Relaxed structures from a DFT study of a free-standing (111) film of 5 cation layers cut from rhombohedral (R3) HfO2; indexed on a 5.1 × 5.1 × 5.1 Å cell, 1×2 cell, with 1 × (O²⁻ added on the positive face and O²⁻ taken off on the negative face) per 88 Å² cell, faces named by its polarization as cut

They can include metastable forms, forms that only their symmetry keeps from distorting, and reference structures, such as a clean host or a free molecule. Many lattices were held, and may come from another functional. Learned potentials proposed many of the starting structures, and made any amorphous part.

A film (40 Hf and 80 O atoms), relaxed in r2SCAN+rVV10:
120
Lattice="7.1319 0 0 7.1319 12.3528 0 0 0 28.2" pbc="T T F"
O 8.113 3.062 6.996
O 11.086 11.996 7.135
O 10.582 6.29 7.217
O 6.824 0.107 7.338
O 5.285 3.227 7.278
O 5.945 8.972 7.348
O 7.139 6.34 7.429
O 8.759 9.25 7.493
Hf 5.018 1.179 7.918
O 3.159 2.168 7.966
Hf 8.904 7.241 7.98
Hf 5.192 7.265 8.025
Hf 1.273 1.348 8.056
Hf 3.6 4.182 8.114
Hf 6.982 4.226 8.108
Hf 7.053 10.493 8.097
Hf 10.476 10.455 8.237
O 8.861 11.66 8.624
O 5.212 5.32 8.721
O 10.722 8.353 8.828
O 8.936 4.939 8.878
O 6.825 2.167 9.018
O 12.42 10.861 9.055
O 4.535 0.928 9.846
O 8.282 7.283 9.865
O 3.976 3.802 10.102
O 5.576 7.412 10.112
O 7.56 10.024 10.064
O 1.828 1.307 10.196
O 6.911 4.298 10.303
O 10.333 10.413 10.345
O 6.838 0.186 10.913
Hf 5.232 5.419 10.885
O 10.495 6.35 10.851
Hf 8.719 11.647 10.873
Hf 8.68 5.418 10.96
Hf 10.799 8.406 11.014
Hf 12.202 11.559 10.979
Hf 7.21 2.267 11.086
Hf 3.5 2.155 11.194
Hf 7.126 8.385 11.211
O 8.925 3.428 11.604
O 12.48 9.551 11.579
O 3.379 0.082 11.911
O 7.009 6.278 11.9
O 5.425 2.525 11.979
O 9.044 8.655 12.001
O 4.648 4.999 12.782
O 8.182 11.138 12.759
O 11.368 7.859 13.019
O 7.791 1.697 13.05
O 9.108 5.406 13.146
O 12.67 11.556 13.14
O 3.359 2.186 13.325
O 6.934 8.358 13.332
Hf 8.848 3.387 13.844
O 6.961 4.252 13.803
O 10.536 10.413 13.77
Hf 12.417 9.55 13.861
Hf 3.766 0.147 14.007
Hf 5.162 3.31 13.955
Hf 7.314 6.329 14.029
Hf 8.757 9.491 13.954
Hf 0.062 0.064 14.143
Hf 3.65 6.273 14.146
O 5.495 1.323 14.555
O 9.031 7.481 14.574
O 1.988 0.313 14.947
O 3.472 4.193 14.87
O 7.068 10.344 14.898
O 5.552 6.513 15.001
O 8.262 2.909 15.748
O 11.906 9.05 15.746
O 11.568 11.85 15.865
O 7.864 5.766 16.034
O 5.612 3.358 16.091
O 9.228 9.515 16.07
O 7.062 0.074 16.305
O 10.589 6.251 16.314
O 3.489 2.107 16.573
Hf 5.35 1.237 16.778
Hf 8.953 7.496 16.753
Hf 1.709 1.231 16.865
O 7.068 8.281 16.864
Hf 3.809 4.212 16.968
Hf 5.255 7.388 16.994
Hf 7.513 10.402 17.006
Hf 7.227 4.171 17.115
Hf 11.041 10.393 17.165
O 9.276 11.611 17.521
O 5.512 5.411 17.669
O 10.655 8.32 17.717
O 7.095 2.025 17.849
O 9.16 4.422 17.997
O 12.916 10.451 18.006
O 4.673 0.328 18.4
O 4.442 3.398 18.736
O 8.687 7.055 18.777
O 8.251 9.751 18.869
O 2.202 1.362 18.985
O 5.41 7.529 19.214
O 7.03 4.058 19.262
O 10.829 10.233 19.407
Hf 9.343 11.662 19.597
Hf 10.391 8.098 19.727
Hf 7.539 2.067 19.85
Hf 5.377 5.219 19.921
Hf 8.738 5.184 19.93
Hf 12.563 11.606 19.997
O 7.473 12.226 19.988
Hf 7.22 8.411 20.065
O 10.592 6.06 20.202
Hf 3.923 2.281 20.298
O 5.775 1.457 20.596
O 1.925 3.256 20.725
O 7.103 6.154 20.698
O 3.609 0.112 20.841
O 6.117 9.863 20.804
O 8.985 8.421 21.051
O 4.757 3.874 21.204

A film (40 Hf and 80 O atoms), relaxed in r2SCAN+rVV10:
120
Lattice="7.1319 0 0 7.1319 12.3528 0 0 0 28.4" pbc="T T F"
O 5.694 4.07 7.002
O 8.516 2.904 7.282
O 3.819 6.392 7.329
O 5.992 9.117 7.446
O 10.754 12.219 7.39
O 0.142 0.11 7.501
O 7.354 6.51 7.62
O 8.923 9.289 7.649
Hf 2.042 1.193 8.024
O 3.907 2.275 7.992
Hf 4.046 4.322 8.123
Hf 5.522 7.305 8.134
Hf 7.275 4.208 8.179
Hf 9.21 7.162 8.206
Hf 7.302 10.492 8.185
Hf 5.397 0.903 8.293
Hf 10.63 10.43 8.426
O 9.273 5.107 8.719
O 12.601 11.222 8.843
O 10.797 8.36 9.007
O 6.609 2.355 9.104
O 5.493 5.327 9.142
O 9.051 11.485 9.099
O 2.068 1.753 9.939
O 5.833 7.828 10.042
O 4.786 0.758 10.24
O 8.619 7.101 10.179
O 3.74 3.914 10.308
O 7.275 10.063 10.27
O 7.432 4.34 10.417
O 10.889 10.467 10.499
O 0.212 0.158 10.984
Hf 9.279 5.146 10.957
Hf 12.783 11.307 11.032
Hf 7.451 2.207 11.058
O 3.89 6.325 11.066
Hf 11.099 8.324 11.109
Hf 5.501 4.986 11.198
Hf 8.978 11.189 11.224
Hf 3.658 2.078 11.328
Hf 7.315 8.195 11.361
O 5.606 2.935 11.726
O 9.213 9.121 11.746
O 1.922 3.204 12.03
O 5.523 9.367 12.043
O 2.941 0.254 12.125
O 6.643 6.382 12.131
O 9.145 5.871 12.885
O 12.656 12.059 12.893
O 4.726 4.774 13.181
O 8.217 10.937 13.151
O 7.233 1.799 13.269
O 10.842 7.962 13.286
O 3.763 2.201 13.454
O 7.348 8.359 13.487
Hf 5.625 3.025 13.997
O 7.327 4.215 13.951
Hf 9.212 9.169 13.966
O 10.891 10.397 13.95
Hf 3.816 0.071 14.076
Hf 7.443 6.222 14.105
Hf 1.8 2.861 14.163
Hf 5.39 9.013 14.164
Hf 3.611 6.079 14.271
Hf 7.147 12.284 14.264
O 1.94 0.792 14.677
O 5.552 6.942 14.71
O 5.422 1.08 15.004
O 9.03 7.251 15.041
O 2.861 4.311 15.089
O 6.393 10.497 15.082
O 9.016 9.979 15.805
O 5.494 3.747 15.895
O 8.165 2.665 16.137
O 11.724 8.798 16.097
O 10.726 12.032 16.232
O 7.206 5.813 16.27
O 0.104 0.065 16.405
O 3.697 6.221 16.443
Hf 1.948 0.908 16.929
O 3.66 2.084 16.853
Hf 5.557 7.017 16.934
O 7.245 8.25 16.859
Hf 3.771 4.109 17.048
Hf 7.317 10.26 16.991
Hf 5.282 0.758 17.109
Hf 10.64 10.151 17.139
Hf 8.874 6.859 17.187
Hf 7.09 3.983 17.336
O 12.581 11.02 17.646
O 9.014 4.801 17.731
O 9.827 8.443 18.006
O 8.886 11.303 17.959
O 6.393 2.154 18.069
O 5.364 5.129 18.056
O 5.341 7.94 18.716
O 1.787 1.455 18.844
O 4.593 0.53 19.088
O 3.547 3.586 19.079
O 8.01 6.71 19.094
O 7.113 9.945 19.141
O 10.724 10.328 19.263
O 7.195 4.083 19.496
O 10.561 6.295 19.643
Hf 12.606 11.039 19.762
Hf 10.723 8.274 19.894
Hf 7.147 2.003 20.022
Hf 9.173 4.747 19.964
Hf 8.847 11.021 20.015
Hf 6.882 7.993 20.127
Hf 5.064 4.804 20.246
Hf 3.388 1.788 20.286
O 14.195 12.245 20.389
O 8.901 9.024 20.717
O 5.329 2.623 20.78
O 12.363 9.279 20.876
O 1.648 2.762 20.959
O 6.038 6.41 20.981
O 9.952 12.336 21.017
O 3.461 4.601 21.398
